First-principles data

r2SCAN+rVV10 with HSE06 band edges predicts that cubic Si(111)/hexagonal perovskite Ba5Ta4O15(0001) has a VBM of Si relative to Ba5Ta4O15 of 0.944 eV and a CBM of Si relative to Ba5Ta4O15 of -2.29 eV.
r2SCAN+rVV10 with HSE06 band edges predicts that I-42m Cu2CdGeTe4(110) on P63/mmc WSe2(0001) has a VBM of Cu2CdGeTe4 relative to WSe2 of 0.550 eV and a CBM of Cu2CdGeTe4 relative to WSe2 of -0.340 eV.
r2SCAN+rVV10 with HSE06 band edges predicts that aragonite-type NdBO3(101)/cubic SrO(100) (remark: 4f levels left out) has a VBM of NdBO3 relative to SrO of -0.513 eV and a CBM of NdBO3 relative to SrO of 1.14 eV.
r2SCAN+rVV10 with HSE06 band edges gives cubic KCl(100)/tetragonal YPO4(110), fit 2 a VBM of KCl relative to YPO4 of 0.249 eV and a CBM of KCl relative to YPO4 of -1.03 eV.
r2SCAN+rVV10 with HSE06 band edges predicts that orthorhombic MgSiN2(100)/cubic Ge(100) has a VBM of MgSiN2 relative to Ge of -2.10 eV and a CBM of MgSiN2 relative to Ge of 2.82 eV.
r2SCAN+rVV10 with HSE06 band edges predicts that tetragonal AlInP2(100) [zincblende (110)]/hexagonal K3Bi(10-10) has a VBM of AlInP2 relative to K3Bi of -0.736 eV and a CBM of AlInP2 relative to K3Bi of 1.28 eV.
r2SCAN+rVV10 with HSE06 band edges predicts that monoclinic Ba3As14(011)/rhombohedral Sb2TeSe2(0001) has a VBM of Ba3As14 relative to Sb2TeSe2 of -0.220 eV and a CBM of Ba3As14 relative to Sb2TeSe2 of 1.03 eV.
r2SCAN+rVV10 with HSE06 band edges predicts that monoclinic As2Se3(010)/orthorhombic Ba3P4(110) has a VBM of As2Se3 relative to Ba3P4 of -0.387 eV and a CBM of As2Se3 relative to Ba3P4 of 0.507 eV.
r2SCAN+rVV10 with HSE06 band edges predicts that orthorhombic AgCuS(100)/wurtz-stannite Cu2CdSiSe4(010) has a VBM of AgCuS relative to Cu2CdSiSe4 of 0.580 eV and a CBM of AgCuS relative to Cu2CdSiSe4 of 0.135 eV.
r2SCAN+rVV10 with HSE06 band edges predicts that P21/m Zn3Mo2O9(001) on P42/mnm MgSb2O6(001) has a VBM of Zn3Mo2O9 relative to MgSb2O6 of 0.424 eV and a CBM of Zn3Mo2O9 relative to MgSb2O6 of 1.56 eV.
r2SCAN+rVV10 with HSE06 band edges gives hexagonal PrBr3(11-20)/rhombohedral TlSbTe2(10-14), fit 4 (remark: 4f levels left out) a VBM of PrBr3 relative to TlSbTe2 of -3.41 eV and a CBM of PrBr3 relative to TlSbTe2 of 0.785 eV.
r2SCAN+rVV10 with HSE06 band edges predicts that P21/c As2Se3(010) on Fdd2 Au2O3(110) has a VBM of As2Se3 relative to Au2O3 of 0.749 eV and a CBM of As2Se3 relative to Au2O3 of 0.213 eV.
r2SCAN+rVV10 with HSE06 band edges predicts that cubic PbS(100)/hexagonal SrIn2P2(0001), fit 3 has a VBM of PbS relative to SrIn2P2 of -0.176 eV and a CBM of PbS relative to SrIn2P2 of -0.735 eV.
r2SCAN+rVV10 with HSE06 band edges gives I41/a ZrGeO4(001) on R-3c Ga2O3(10-11) a VBM of ZrGeO4 relative to Ga2O3 of -0.333 eV and a CBM of ZrGeO4 relative to Ga2O3 of 0.855 eV.
r2SCAN+rVV10 with HSE06 band edges gives cubic HfO2(111)/cubic CdTe(111)A, fit 2 a VBM of HfO2 relative to CdTe of -3.44 eV and a CBM of HfO2 relative to CdTe of 0.702 eV.
r2SCAN+rVV10 with HSE06 band edges gives PbFCl-type BaHBr(001)/orthorhombic Te2SO7(110), fit 3 a VBM of BaHBr relative to Te2SO7 of 2.17 eV and a CBM of BaHBr relative to Te2SO7 of 1.43 eV.
r2SCAN+rVV10 with HSE06 band edges gives M'-GdTaO4(001)/cubic GaAs(110) (remark: 4f levels left out) a VBM of GdTaO4 relative to GaAs of -3.79 eV and a CBM of GdTaO4 relative to GaAs of 0.505 eV.
r2SCAN+rVV10 with HSE06 band edges predicts that orthorhombic PtO2(110)/hexagonal MoS2(0001) has a VBM of PtO2 relative to MoS2 of -1.02 eV and a CBM of PtO2 relative to MoS2 of -0.349 eV.
r2SCAN+rVV10 with HSE06 band edges gives hexagonal MoSe2(0001)/rhombohedral Ba3As2O8(0001) a VBM of MoSe2 relative to Ba3As2O8 of 0.701 eV and a CBM of MoSe2 relative to Ba3As2O8 of -4.17 eV.
r2SCAN+rVV10 with HSE06 band edges gives I4/mmm CaO2(001) on C2/c BiVO4(010) a VBM of CaO2 relative to BiVO4 of 1.05 eV and a CBM of CaO2 relative to BiVO4 of 3.02 eV.
r2SCAN+rVV10 with HSE06 band edges predicts that tetragonal Sr3Ti2O7(001)/cubic ZnS(100) has a VBM of Sr3Ti2O7 relative to ZnS of -0.924 eV and a CBM of Sr3Ti2O7 relative to ZnS of -0.876 eV.
r2SCAN+rVV10 with HSE06 band edges gives cubic ZrO2(110)/rock-salt KI(110) a VBM of ZrO2 relative to KI of -1.14 eV and a CBM of ZrO2 relative to KI of -0.855 eV.
r2SCAN+rVV10 with HSE06 band edges gives cubic SrO(100)/tetragonal SrO2(001) a VBM of SrO relative to SrO2 of 0.460 eV and a CBM of SrO relative to SrO2 of 0.530 eV.
r2SCAN+rVV10 with HSE06 band edges predicts that I-42m Ag2ZnSnS4(103) on Pm-3m RbCaF3(110) has a VBM of Ag2ZnSnS4 relative to RbCaF3 of 4.33 eV and a CBM of Ag2ZnSnS4 relative to RbCaF3 of -3.06 eV.
r2SCAN+rVV10 with HSE06 band edges gives α-Mg3Sb2(0001)/cubic GaAs(111)B, fit 2 a VBM of Mg3Sb2 relative to GaAs of -0.368 eV and a CBM of Mg3Sb2 relative to GaAs of -1.16 eV.
r2SCAN+rVV10 with HSE06 band edges predicts that Fd-3m Si(100) on R-3 BaSnF6(10-10) has a VBM of Si relative to BaSnF6 of 7.25 eV and a CBM of Si relative to BaSnF6 of 0.613 eV.
r2SCAN+rVV10 with HSE06 band edges predicts that cubic BaSnO3(100)/cubic Si(110), fit 2 has a VBM of BaSnO3 relative to Si of -2.47 eV and a CBM of BaSnO3 relative to Si of -0.998 eV.
r2SCAN+rVV10 with HSE06 band edges predicts that orthorhombic PbZrO3(001)/chalcopyrite MgGeAs2(001) has a VBM of PbZrO3 relative to MgGeAs2 of -1.91 eV and a CBM of PbZrO3 relative to MgGeAs2 of 0.107 eV.
r2SCAN+rVV10 with HSE06 band edges predicts that rhombohedral NaErS2(10-14)/orthorhombic SrZnO2(001), fit 3 (remark: 4f levels left out) has a VBM of NaErS2 relative to SrZnO2 of 0.799 eV and a CBM of NaErS2 relative to SrZnO2 of 0.0820 eV.
r2SCAN+rVV10 with HSE06 band edges predicts that tetragonal HgCdTe2(001) [zincblende (100)]/stannite Cu2CdSnTe4(001) has a VBM of HgCdTe2 relative to Cu2CdSnTe4 of 0.141 eV and a CBM of HgCdTe2 relative to Cu2CdSnTe4 of 0.0609 eV.
r2SCAN+rVV10 with HSE06 band edges gives monoclinic SrSiO3(10-1)/orthorhombic Al2TiO5(011) a VBM of SrSiO3 relative to Al2TiO5 of -0.588 eV and a CBM of SrSiO3 relative to Al2TiO5 of 1.15 eV.
r2SCAN+rVV10 with HSE06 band edges predicts that 4H SiC(10-10)/rhombohedral KLaTe2(10-14) has a VBM of SiC relative to KLaTe2 of -0.806 eV and a CBM of SiC relative to KLaTe2 of 0.377 eV.